HSE06 hybrid DFT predicts that O6 Pb1 Sn5 (P4mm) has a calculated lowest direct bandgap of 2.12 eV, a mass density of 6.60 g/cm^3 and a formation energy with respect to competing phases of 82 meV per atom.

r2SCAN meta-GGA gives potassium tin tribromide (P2_13) a calculated lowest direct bandgap of 3.35 eV.

r2SCAN+U gives FeSn(BO3)2 (R-3) a calculated lowest direct bandgap of 2.47 eV.

r2SCAN+D4 gives thiocyanogen (C2/c) a calculated lowest direct bandgap of 3.06 eV.